First-principles data

clean α-Al2O3(0001) surface, ordered monolayer of the carboxylic acid C12H24O3 (R-COOH → RCOO* + H*, R = 11-hydroxyundecyl, H* on a surface anion), molecules packed at 3.41 per nm², 2 to a cell
functional: BEEF-vdW on rev-vdW-DF2 geometries
remark: this kind of calculation missed its lab check; such changes were mostly too negative
change in work function on coating (the step in the vacuum level, with no band bending): -1.25 eV

B4C (Cm), interstitial W
functional: DD-RSH-CAM
remark: a lower state may be missing; this method missed its lab check
highest stable charge: 2 e